DFT results

According to GW (G0W0 from PBE), TiHfY2O7 (#8) ((010) plane strained biaxially by -3%) has a calculated band gap of 5.97 eV.